- ReRuTi<sub>2</sub> (Fm-3m): PET-OMat-S (machine-learned potential) formation energy per atom -0.56 eV/atom
- Al<sub>10</sub>Ba<sub>10</sub>BiIn (Pmm2): DFT-PBEsol formation energy per atom -0.38 eV/atom
- wurtzite boron phosphide: MACE-MPA-0 (machine-learned potential) formation energy per atom -0.40 eV/atom [measured: BP (phase not stated): formation enthalpy -27.6 kcal/mol, or -0.598 eV/atom (298 K, crystalline, fluorine bomb calorimetry)]
- Ga2HfZrP4F2 (Imm2): PET-MAD-S 1.6+D3(BJ) (machine-learned potential) formation energy per atom -1.14 eV/atom
- CdS<sub>3</sub>Zn<sub>2</sub> (Cmc2<sub>1</sub>): rSCAN (remark: doubtful: it includes the strain energy of another functional's geometry) formation energy per atom -0.93 eV/atom
- Li8SeS3O16 (P1): SevenNet-0 (machine-learned potential) formation energy per atom -1.82 eV/atom
- AlTe<sub>4</sub>V (P2/m): SevenNet-0 (machine-learned potential) (remark: doubtful: it includes the strain energy of another functional's geometry) formation energy per atom -0.35 eV/atom
- Cs2TeSe4 (C2/m): MS2 (remark: doubtful: it includes the strain energy of another functional's geometry) formation energy per atom -0.72 eV/atom